Crystal	Case	Functional	Remark	Result
SiH₃SiH₂SiH₂ on Co/Si-terminated CoSi(100) with 3.4 preadsorbed CO per nm²	1.17 nm² cell	rev-vdW-DF2	this method missed its lab check on clean surfaces; an adsorbate has partly split	formation energy with SiH₄(g) and H₂(g) as reference states -2.76 eV
Hf(CH3OH)(MeCp)2(NH2) adsorbed on Hf/N-terminated HfN(100)	-	r2SCAN+rVV10//rev-vdW-DF2	the same calculation in rev-vdW-DF2 missed its lab check; some starts fell apart, so it may be short-lived	ΔEf (vs. Hf(s), CH₄(g), H₂O(g), NH₃(g), H₂(g)) 9.97 eV
COOH adsorbed on Si/Ti-terminated C54-TiSi2(131) (axes a < b < c)	-	optB88-vdW//rev-vdW-DF2	the same calculation in rev-vdW-DF2 missed its lab check	energy of formation from H₂O(g), CH₄(g) and H₂(g) 0.54 eV
V_Si defect in the near-interface region of SiO₂-on-Si₀.₇₅Ge₀.₂₅(001) with Si₀.₇₅Ge₀.₂₅ pseudomorphically strained to Si	2.2 Å into the Si0.75Ge0.25 from interface 1, at a site bonded to 1 Ge + 3 Si, Fermi level at the VBM of Si0.75Ge0.25, against Si	r2SCAN meta-GGA	one site in one model; includes a wider rearrangement of the stack; not checked against measurements	defect formation energy in charge state 0 1.88 eV
SiH2Cl adsorbed on Si-terminated tetragonal WSi2(112) precovered with 4.8 CH3 per nm²	1.24 nm² cell	r2SCAN+rVV10//rev-vdW-DF2	the same calculation in rev-vdW-DF2 missed its lab check on clean surfaces; the surface itself rearranges; the layer rearranges into a higher form than its reference, and a lower one may exist	energy of formation from SiH₄(g), HCl(g) and H₂(g) -0.94 eV; adsorption energy difference from the bare surface (positive if weaker) 0.87 eV
amorphous gallium zinc oxide (Ga:Zn = 1:2 in atomic ratio) with interstitial fluorine	at a site where it rests at charge -1 as a fluoride ion, with F bonded to Zn at 1.91 Å, Zn at 2.11 Å, Zn at 2.32 Å, Fermi level at the conduction band minimum, against ½F2	DD-PBE0	a learned potential made the glass; not checked against measurements; one site in one model	formation energy in charge state -1 -4.47 eV
Si adatom on Mo(321) precovered with 5.4 Si atoms per nm²	1.11 nm² cell	r2SCAN+rVV10//rev-vdW-DF2	the same calculation in rev-vdW-DF2 missed its lab check on clean surfaces	formation energy with SiH₄(g) and H₂(g) as reference states -0.71 eV; adsorption energy difference from the bare surface (positive if weaker) 1.18 eV
atomic Al adsorbed on Al/Ir-terminated IrAl(110) precovered with 7.8 Cl per nm²	1.02 nm² cell	rev-vdW-DF2	this method missed its lab check on clean surfaces; the surface itself rearranges; the layer rearranges into a higher form than its reference, and a lower one may exist; an adsorbed state may be short-lived	formation energy with respect to Al(s) 0.93 eV; adsorption energy difference from the bare surface (positive if weaker) 1.81 eV
amorphous gallium zinc oxide (1:5 Ga:Zn) with one O replaced by F	at an O site originally bonded to Zn at 1.82 Å, Zn at 2.05 Å, Zn at 2.12 Å, Zn at 2.18 Å, Fermi level at the conduction band minimum, against ½F2 and ½O2	HISS	a learned potential made the glass; not checked against measurements; one site in one model	formation energy in charge state +1 -0.81 eV
PF₃-precovered Ir(111) (2.9 PF₃ per nm²) with adsorbed COOH	1.03 nm² cell	RPBE//rev-vdW-DF2	the same calculation in rev-vdW-DF2 missed its lab check on clean surfaces	energy of formation from H₂O(g), CH₄(g) and H₂(g) 1.87 eV; adsorption energy difference from the bare surface (positive if weaker) -0.02 eV
near-interface N_O in an a-SiO₂/a-InGaZnO₄ stack	6.5 Å into the amorphous InGaZnO4 from interface 1, at a site bonded to 1 Ga + 1 In + 1 Zn, Fermi level at the VBM of amorphous InGaZnO4, against N2 molecules and O2 molecules	r2SCAN meta-GGA	one site in one model; includes a wider rearrangement of the stack; a lower state of another sort isn't counted; not converged with the cell's size; an unsure charge correction; not checked against measurements	defect formation energy in charge state +5 -1.68 eV
C interstitial near the Al₂O₃/4H-SiC(0001) interface	3.6 Å into the 4H-SiC from interface 2, the C face, (000-1), of 4H-SiC against Al2O3, bonded to 1 C + 3 Si at charge +2, bonded to 1 C + 3 Si at charge -2, Fermi level at the VBM of 4H-SiC, against graphite	r2SCAN meta-GGA	one site in one model; not checked against measurements	defect formation energy in charge state +2 2.17 eV; defect formation energy in charge state -1 5.06 eV